## monoclinic Fe2Tm2Si2C in C2/m, #12
r2SCAN results
states at the Fermi level per eV per atom of its element (Tm 5d): 0.32
states at the Fermi level per eV per atom of its element (Fe 3d): 0.58
states at the Fermi level per eV per atom of its element (Si 3p): 0.15
states at the Fermi level per eV per atom of its element (C 2p): 0.10